According to ωB97X-D3(BJ), the gas-phase abstraction RhCl(CO)2 + GeH3 → Rh(CO)2 + GeH3Cl has a first reactant's reacting Rh–Cl bond length of 2.24 Å, a MBO of the reacting Rh–Cl bond in reactant 1 of 0.84 and a Hirshfeld partial charge on the Rh atom of the first reactant of 0.27 e.
According to ωB97X-D3(BJ), the post-reaction complex for the gas-phase ligand metathesis Rh(C₂H₅)₂Cl + Zn(C₂H₅)₂ → Rh(C₂H₅)₃ + Zn(C₂H₅)Cl (in the singlet electronic state) has a Rh-Cl internuclear distance for the bond broken in going from reactants to products of 2.56 Å, a Mayer bond order (MBO) of the Rh–Cl bond cleaved during the reaction of 0.42, a Zn-C internuclear distance for the bond broken in going from reactants to products of 2.59 Å, a Mayer bond order (MBO) of the Zn–C bond cleaved during the reaction of 0.17, a Rh-C bond distance (bond that forms during the reaction) of 2.02 Å and a Rh-C MBO (bond formed on reaction) of 0.85.